Simulation summary

InGaAl4P4As2 (space group C2) / SCAN (remark: doubtful: it includes the strain energy of another functional's geometry) / energy relative to the composition-weighted average of GaAl2P2As and InAl2P2As in their Imm2 forms 1.357 meV/atom